Calculated properties

[DFT-PBEsol] FeRu2Ga [Fm-3m], at a pressure of 6 GPa: cell volume per atom = 13 Å^3/atom
[GLLB-SC] PbHgS2 [P3m1], at a pressure of 2 GPa: electron band mass = 0.26 m_e